First-principles data

crystal  symmetry  case  method  result
C₄H₇BrINTe₂  Cc, #9  -  HSE06  ΔEf -0.06 eV per atom
ReRb₃O₄  Imm2, #44  under uniaxial strain of +2.4% in the [001] direction, other dimensions fixed  AM05  σ_uniaxial (tensile > 0) 0.571 GPa